bare Mo(110), surface Mo atom (bonded to H and 10 Mo; level with the adsorbate-free surface's top heavy atom; one of 2 alike) beside reacted PhSH (split into C6H5S (on Mo) and H (on Mo)), coverage 0.89 per nm² by RPBE ΔSCF on r2SCAN+rVV10 geometries (remark: its lab check passed, but had no case like this; other products may be lower) => E_B(Mo 3d5/2) (E_F = 0, calibrated to one experimental line) 227.73 eV, Mo 3d5/2 relative binding energy (substrate line set to zero) -0.17 eV